First-principles data

Crystal	Space group	Functional	Result
tetragonal CrWB2	I-4m2	r2SCAN meta-GGA	ΔHf -0.41 eV per atom
monoclinic Au2PtMgO4	P2/m	r2SCAN meta-GGA	m*_DOS (electrons) 1.3 m₀; effective density of states at the conduction band edge at 300 K 3.9e+19 cm^-3; energy separation between the two lowest conduction bands 1.40 eV; mh 0.40 m₀; density-of-states mass md* for holes 0.53 m₀; effective density of states for holes at T = 300 K 9.7e+18 cm^-3